DFT results

Ru-Rh-Al compound RuRhAl2 (P4/mmm, #123), neutral ruthenium vacancy, 32-atom cell
functional: GGA-PBEsol
density of states within about 0.4 eV of the Fermi level: 0.383 states/eV per atom

Ti-W compound TiW (P21/m, #11), (001) surface plane, 20.5 Å film
functional: GGA-PBEsol
calculated band gap: 0.00 eV

MgZnI4 (P2/m), sheet, 2 layers
functional: LDA
electron affinity: 4.54 eV

zinc-blende SiGe (110) (F-43m, #216), 7.9 Å film, hydrogen-capped
functional: GGA-PBE
electron affinity: 3.29 eV

BaBe3O4 (barium beryllium oxide) (P-62c, #190), neutral beryllium vacancy (3-fold site), 64-atom cell, from the pure elements
functional: GGA-PBE
formation energy: 7.74 eV

Na2TaNbS6 (sodium tantalum niobium sulfide) (R3, #146)
functional: PET-OMat-S (machine-learned potential)
remark: doubtful: the cell is unstable against strain in DFT
elastic constant C11: 81.64 GPa
elastic constant C12: 42.43 GPa
elastic constant C13: 32.65 GPa
elastic constant C33: 61.31 GPa
elastic constant C44: 1.03 GPa

tantalum disilicide (Fddd, #70), neutral tantalum vacancy, 36-atom cell, Ta-rich
functional: GGA-PBE
formation energy: 3.06 eV

SnSi4Ge5 (Cm), neutral Ge interstitial, 30-atom cell
functional: GGA-PBE
calculated gap between filled and empty levels: 0.191 eV

Zr5Al2C3 (zirconium aluminum carbide) (R-3m, #166), neutral aluminum vacancy, 30-atom cell
functional: GGA-PBEsol
mean outward shift of the defect site's first shell of neighbours: -0.001 Å
largest shift of a host atom: 0.055 Å

CsRbK2Nb4O12 (I4/mmm, #139)
functional: r²SCAN
remark: doubtful
electron effective mass: 0.42 m_e

CoWMo2Si8 (cobalt tungsten molybdenum silicide) (Immm, #71)
functional: LDA
remark: doubtful: it includes the strain energy of another functional's geometry
energy of mixing from WMoSi4 and CoMoSi4 in the Cmmm structure: -18.45 meV/atom

Mn-Fe compound MnFe3 (Pm-3m, #221)
functional: LDA
remark: doubtful
density of states within about 0.4 eV of the Fermi level: 1.522 states/eV per atom
shear modulus (Hill average): 180.6 GPa
Young's modulus (Hill average): 460.9 GPa
highest zone-centre vibration of the computed cell: 208.8 cm⁻¹
energy of mixing from Fe and Mn in the Fm-3m structure: -23.50 meV/atom
Poisson's ratio (Hill average): 0.276

Y3ErNi4Sb4 (P-43m)
functional: PET-OMat-S (machine-learned potential)
bulk modulus: 92 GPa

Pd2Si (Fm-3m), Au substituting for Pd, 1 in 16
functional: GGA-PBE
remark: doubtful: the average over energy may be far from the value at the Fermi level itself, and can even change the other way
density of states within about 0.4 eV of the Fermi level: 0.479 states/eV per atom

In2Al2P3As (Pmm2, #25), cadmium replacing aluminum (next to 4 P), 1 in 8
functional: vdW-DF-cx
remark: doubtful: it includes the strain energy of another functional's geometry
substitution energy: 1.67 eV

AlSc4N5 (aluminum scandium nitride) (I4/m, #87)
functional: HSE06
calculated widest gap near the Fermi level: 1.288 eV
calculated gap between filled and empty levels: 1.288 eV

TaWS4 (P-6m2), Cl substituting for S (next to 3 W), 1 in 16
functional: PBE+D3(BJ)
substitution energy: 0.93 eV

PbSiC2 (P3m1), neutral Pb vacancy (site 2 of 3), 36-atom cell, from the pure elements
functional: WC
remark: doubtful: it includes the strain energy of another functional's geometry
formation energy: 3.33 eV

ZrVN2 (zirconium vanadium nitride) (R-3m, #166), (10-10) surface plane, 3.6 Å film
functional: GGA-PBEsol
work function: 3.78 eV

Ti4PdPtNi2Si4 (Pm, #6)
functional: MACE-MPA-0 (machine-learned potential)
shear modulus (Hill average): 83.97 GPa
Young's modulus (Hill average): 215.7 GPa
highest zone-centre vibration of the computed cell: 364.6 cm⁻¹
energy of mixing from Ti2PtNiSi2 and Ti2PdNiSi2 in the Pmc21 structure: 0.272 meV/atom
Poisson's ratio (Hill average): 0.284
longitudinal speed of sound in a polycrystal: 6.274 km/s

Hf3SiO8 (Immm, #71)
functional: r²SCAN
calculated band gap: 3.33 eV

Pb2HfTiO6 (Pmm2), F substituting for O (site 5 of 5), 8.33% F
functional: GGA-PBEsol
calculated widest gap near the Fermi level: 2.444 eV
calculated gap between filled and empty levels: 0.000 eV

La3Y3Nb2O14 (lanthanum yttrium niobium oxide) (Pm, #6)
functional: SevenNet-0 (machine-learned potential)
shear modulus (Hill average): 64.66 GPa
Young's modulus (Hill average): 160.9 GPa
highest zone-centre vibration of the computed cell: 785.6 cm⁻¹
Poisson's ratio (Hill average): 0.244
longitudinal speed of sound in a polycrystal: 5.780 km/s
transverse speed of sound in a polycrystal: 3.363 km/s

FeVO4 (Cmcm), Sn substituting for V, 1 in 6
functional: vdW-DF-cx
remark: not the ground state; doubtful: it includes the strain energy of another functional's geometry
substitution energy: 5.00 eV